r2SCAN meta-GGA run on interstitial B at the coincidence interface of tetragonal WSi₂(110) with Ti-terminated TiN(111), Γ = 1/0.71 atoms/nm², 4:9 interface supercell, twisted by 0.2°, TiN lattice strained 1.2% and 0.4% (remark: not checked against measurements; an idealized interface, with no sites tried inside the TiN; the conductor would break within itself first) finished: free-surface segregation energy from an interstitial site in bulk WSi2 (negative if bound) (solute on the WSi2 fracture surface) = -2.86 eV